Simulation summary

Calculations on a C atom (bonded to 3 H and C; one of 3 alike) of intact adsorbed (3-aminopropyl)triethoxysilane on bare Cu(111) slab (coverage 0.67 per nm²) with r2SCAN ΔSCF on r2SCAN+rVV10 geometries (remark: its lab check passed, but had no case like this) yield a C 1s core-level binding energy (CLBE, Fermi-level reference, aligned to one measured peak) of 284.70 eV.
With DFT-r2SCAN, we obtain for a substitutional platinum impurity (Pt_C) in diamond (C) (net spin 0 μB at charge 0 and 1 μB at charge -1, in a metastable form at charge -1) (remark: the spin is unsure; from an extrapolated curve; such barriers missed their lab check, and real ones can be far lower) a classical e⁻ capture barrier (CCD curve crossing, q_initial = 0) of 1.35 eV.
With ωB97M-V//r2SCAN+rVV10, we obtain for the ligand transfer F* + Hacac → acac* + HF, which hands acac to a top Si atom (originally bonded to 3 N and 1 F) on Si3N4(0001) (beta phase) with surface concentrations of 6.0 × 10¹⁴ F/cm² and 6.0 × 10¹⁴ NH/cm² (1.50 nm² cell) (remark: not checked against measurements) a reactant adsorption energy before reaction (negative means binding) of -0.58 eV, an energy of reaction between the separated reactants and the separated products of 0.42 eV, a reaction energy to the adsorbed products, referenced to the separated reactants, excluding desorption of 0.22 eV and a ΔE_des of the gaseous product of 0.19 eV.
Calculations on a germanium dangling bond back-bonded to three oxygen atoms near the interface of GeO2 with Ge(110) (2.0 Å into the amorphous GeO2 from interface 2, total charge 0, reaction: Ge• + H2 → Ge-H + H) with r2SCAN+rVV10 + transition-state theory with a kT/h prefactor (remark: one path at one site in one model; an end point may not be fully relaxed; not checked against measurements) yield an order of magnitude, log10(k/s⁻¹), of the forward rate with zero-point vibrational energy correction at 125 °C of -1.2 and an order of magnitude, log10(k/s⁻¹), of the forward rate with zero-point vibrational energy correction at 400 °C of 4.8.
With DFT-PBEsol, we obtain for a kink in the [001]-oriented step on the (110) surface of Ta (Im-3m) (unreconstructed, from the vicinal (14 7 -1) surface with kinks 11.5 Å apart and terraces 7.0 Å wide) (remark: the same calculation in r2SCAN+rVV10 missed its lab check) a formation energy per kink of 279 meV, an average distance between independent, thermally generated kinks as estimated at 25 °C of 8400 nm, an average distance between independent, thermally generated kinks as estimated at 200 °C of 150 nm and an average distance between independent, thermally generated kinks as estimated at 400 °C of 20 nm.
With DD-RSH-CAM + a hydrogenic model with r2SCAN's band mass, we obtain for an iodine-for-tellurium substitution (I_Te) in CdTe (remark: spin-orbit coupling matters here, and is left out; this method missed its lab check) a (1+/0) level relative to the valence band maximum of 1.95 eV and a donor ionization energy (1+/0) of 0.01 eV. Measurements on CdTe (F-43m) find a defect level below the conduction band of 14 meV (for I, donor, Te site, photoluminescence) and a defect level below the conduction band of 14.8 meV (for I, donor, Te site, Hall effect).
Calculations on NiCp(NO) adsorbed on Ni-terminated δ-Ni2Si(100) (axes b < a < c) precovered with 2.9 N(CH3)2 per nm² (1.05 nm² cell) with rev-vdW-DF2 (remark: this method missed its lab check on clean surfaces; the layer rearranges into a higher form than its reference, and a lower one may exist; an adsorbate's ring lies on the surface, and has nearly left its metal) yield an E_ads (negative if bound) of -2.20 eV and a ΔΔE_ads vs. clean surface (positive = weaker binding) of 0.74 eV.
With DFT-r2SCAN, we obtain for an O atom (bonded to 1 In and 3 Zn; to 1 In and 4 Zn without the defect; 3.17 Å from the defect) at an O vacancy holding one H (charge -1; as H on metal; the missing O was bonded to 2 In and 1 Ga; nearest metals In at 2.0 Å, In at 2.1 Å, Ga at 2.1 Å, Zn at 2.7 Å and Zn at 3.2 Å) in amorphous InGaZnO_x (In/Ga/Zn molar ratio 2/1/1) (remark: not checked against measurements; a learned potential made the glass; it may ionize in a larger cell; metals trap two of the electrons, and in HSE06 such forms are almost never as stable as charge +1; without the cell's charged background, about 0.2 eV higher per unit of positive charge; with the core hole its sign may differ) an initial-state O 1s binding energy relative to the average for oxygen in the defect-free film of -0.27 eV and an initial-state contribution to the O 1s binding energy shift, referenced to the same atom with no defect present of -0.15 eV.
With r2SCAN+rVV10, we obtain for the reaction La-O-H* + SiCl4 → La-O-SiCl3* + HCl (next cycle's ligand exchange; following O-H* + LaCp3 → O-La(C5H5)2* + CpH and then O-La(C5H5)2* + H2O → O-La(C5H5)(OH)* + CpH and then O-La(C5H5)(OH)* + H2O → O-La(OH)2* + CpH; the grafted La is bonded to two O and two OH of the surface) on α-cristobalite SiO2(101) with 4.9 single silanols per nm² (1.63 nm² cell) (remark: the starting surface has a lower form) a shift in the cell's dipole toward the vacuum after the step and purge of any gaseous product, referenced to the pre-step surface of -0.29 e Å.
With LAK on r2SCAN geometries, we obtain for an O atom (bonded to 2 Ga and 1 Zn; 3.78 Å from the defect) at interstitial H (charge -1; as H on metal; nearest metals Ga at 1.6 Å, Ga at 2.7 Å, Ga at 3.2 Å, Ga at 3.2 Å and Zn at 3.4 Å) in amorphous Ga-Zn oxide (Ga:Zn = 5:1) (remark: such values missed their lab check; a learned potential made the glass; usually not the lowest form at this charge; includes a lasting rearrangement of the glass) a ¹⁷O quadrupole coupling constant (C_Q) of 4.41 MHz.
With PBEsol on HSE06 geometries, we obtain for the copper-strontium pair (Cu_i–Sr_Hf) in m-HfO2 (charge 0, spin 1/2, about C1 symmetry, nucleus: Sr with 7 O at 2.27 to 2.48 Å, part of the defect, 3.04 Å from the atom with the most spin) (remark: the isotropic part lacks core polarization) an isotropic hyperfine interaction constant A_iso for ⁸⁷Sr of 0.76 MHz and a b(⁸⁷Sr) (hyperfine convention A∥ = a + 2b) of 0.04 MHz.
With rev-vdW-DF2, we obtain for the reaction Ru(CH2CHCH2)2(cod)* → Ru(CH2CHCH2)(CH2CHCH)(cod)* + H* on Ru(0001) precovered with 10.1 H per nm² (1.59 nm² cell, cod: 1,5-cyclooctadiene) (remark: the search may have missed a lower arrangement of the layer; the barrier may be too low, as DFT didn't follow the whole path) a carbon-hydrogen distance in the activated complex (bond being broken) of 1.51 Å, an imaginary frequency of the transition state (magnitude, rigid slab) of 397 1/cm, a transition-state net Bader charge of the adsorbate of -0.38 e and a ZPE difference between transition state and initial state of -0.25 eV.
With DFT-r2SCAN, we obtain for a Zn atom (bonded to 4 O; to 5 O without the defect; 3.68 Å from the defect) at an O vacancy with one H 3.7 Å away (charge -1; as H on metal; the missing O was bonded to 1 Ga and 3 Zn; the metals nearest to the vacant site are Ga at 1.3 Å, Ga at 1.7 Å, Zn at 2.3 Å, Zn at 3.3 Å and Zn at 3.4 Å) in amorphous InGaZnO_x (In/Ga/Zn molar ratio 1/3/6) (remark: such values missed their lab check; a learned potential made the glass; metals trap two of the electrons, and in HSE06 such forms are almost never as stable as charge +1) an electric quadrupole interaction constant C_Q(⁶⁷Zn) of 43.3 MHz and an EFG tensor asymmetry of 0.37.
With harmonic transition-state theory on RPBE//rev-vdW-DF2, we obtain for the reaction Hf(CH3)(Cp)* → Hf(Cp)* + CH3* on Si-terminated HfSi(210) (axes b < c < a) a log₁₀ of the forward rate constant kf (s⁻¹) at 200 °C of -1.5, a log₁₀ of the forward rate constant kf (s⁻¹) at 300 °C of 1.0, a log₁₀ of the forward rate constant kf (s⁻¹) at 400 °C of 2.8 and a log10 kb (s⁻¹ per site, unit coverages) at 300 °C of 10.6.
Calculations on a Ga atom (bonded to 5 O; 3.49 Å from the defect) at an O vacancy holding one H (charge -1; as H on metal; the missing O was bonded to 3 Ga; nearest metals Ga at 1.2 Å, Ga at 1.8 Å, Ga at 2.8 Å, Ga at 2.9 Å and Zn at 3.5 Å) in amorphous Ga-Zn-O with Ga:Zn = 2:1 with DFT-r2SCAN (remark: not checked against measurements; a learned potential made the glass; metals trap two of the electrons; without the cell's charged background, about 0.2 eV higher per unit of positive charge; with the core hole its sign may differ) yield an initial-state Ga 1s binding energy relative to the average for gallium in the defect-free film of -0.35 eV and an initial-state contribution to the Ga 1s binding energy shift, referenced to the same atom with no defect present of 0.01 eV.
With DFT-r2SCAN, we obtain for an unsupported nanowire of diameter 0.82 nm with its axis along [10-10], made of TaSi2 (P6222) (30 atoms per repeat, as Ta10Si20, 300 K, current along the wire) (remark: not checked against measurements) a ballistic conductance at -0.2 eV relative to the Fermi level of 3.03 G₀, a ballistic conductance at -0.1 eV relative to the Fermi level of 3.34 G₀, a ballistic conductance at +0.1 eV relative to the Fermi level of 2.98 G₀ and a ballistic conductance at +0.2 eV relative to the Fermi level of 3.46 G₀.
With PBEsol on HSE06 geometries, we obtain for Be on B's site next to Si on B's site in h-BN (P63/mmc) (at the measured lattice, charge -1, spin 1/2, about C1 symmetry, nucleus: N with 1 B at 1.40 Å, 1 Be at 1.57 Å and 1 Si at 1.66 Å, 1.66 Å from the atom with the most spin) (remark: this charge is never the stable one) a ¹⁴N Fermi contact hyperfine constant of 10.9 MHz, a ¹⁴N dipolar HFCC A_dip (A∥ = A_iso + 2A_dip) of 4.96 MHz, a CQ(¹⁴N) of -1.97 MHz and a Voronoi atomic spin population ρ of 0.091 electrons.
With ωB97M-V//ωB97X-D3(BJ), we obtain for gaseous Re(CH3CH(CH3)O)Cl4 a GS spin multiplicity of 3.
With DFT-r2SCAN, we obtain for the yttrium-fluorine pair (Y_Zr–F_O) in zircon (ZrSiO4) (in its lowest form at each charge) (remark: not checked against measurements) a V_rel (q = 0) of 8.0 Å^3, a slope of the defect formation energy versus biaxial strain in the (001) plane (tensile positive) for charge state 0 of -131 meV/%, a strain sensitivity of the defect formation energy under [100] uniaxial tensile stress, signed minimum over orientations (q = 0) of -77 meV/% and a highest slope of formation energy vs. tensile strain among defect orientations, uniaxial stress along [100], charge 0 of -49 meV/%.
Calculations on the vacancy-hafnium pair (V_In–Hf_In) in bixbyite In2O3 (charge -1, spin 1/2, on the In site with 6 O at a mean 2.18 Å and the In site with 6 O at a mean 2.19 Å, about C1 symmetry, nucleus: In with 6 O at 2.10 to 2.27 Å, 2.22 Å from the atom with the most spin) with PBEsol on HSE06 geometries (remark: this charge is never the stable one) yield a Voronoi atomic spin population ρ of -0.006 electrons.
Calculations on the magnesium-indium pair (Mg_Ga–In_Ga) in GaN (charge 0, spin 1/2, about C1 symmetry, nucleus: Ga with 4 N at 1.91 to 1.96 Å, 1.91 Å from the atom with the most spin, the 2nd highest in isotropic coupling's size of 3 such) with DD-PBE0 on HSE06 geometries (remark: may not be the lowest state of this charge; the cell is far too small for this state; sensitive to the k-mesh) yield a ⁶⁹Ga quadrupole coupling constant of -12.3 MHz and a Voronoi atomic spin population ρ of -0.002 electrons.
With r2SCAN on r2SCAN+rVV10 geometries, we obtain for a C atom (bonded to H, 2 C and Ru; one of 4 alike) of intact adsorbed (2,4-dimethylpentadienyl)(ethylcyclopentadienyl)ruthenium on bare Mo(110) slab (coverage 0.89 per nm²) (remark: partly dissociated, with a bond stretched by over 18%) a Q_Bader of C (ground state) of -0.08 e and a peak-to-peak variation of the initial-state carbon 1s shift among like atoms of 0.33 eV.
Calculations on interstitial I in Al (Fm-3m) (most stable site, I takes a site of Al and pushes that atom out, I next to 13 Al, host Al displaced off the lattice sites, I taken from I2 gas) with DFT-r2SCAN (remark: not checked against measurements; the small cell strains the interstitial, raising its energy) yield an E_sol (no ZPE) of 6.55 eV and a zero-point-corrected energy of solution ΔE_sol of 6.57 eV.
Calculations on an In atom (bonded to 6 O; 2.92 Å from the defect) at an O vacancy with one H 2.6 Å away (charge -1; as H on metal; the missing O was bonded to 1 In and 2 Ga; the metals nearest to the vacant site are Ga at 1.4 Å, In at 1.9 Å, Ga at 2.1 Å, Zn at 3.1 Å and Ga at 3.4 Å) in amorphous InGaZnO_x (In/Ga/Zn molar ratio 1/4/1) with DFT-r2SCAN (remark: such values missed their lab check, which had only other elements; a learned potential made the glass; metals trap two of the electrons, and in HSE06 such forms are almost never as stable as charge +1) yield a ¹¹⁵In C_Q of 234 MHz and an EFG tensor asymmetry of 0.85.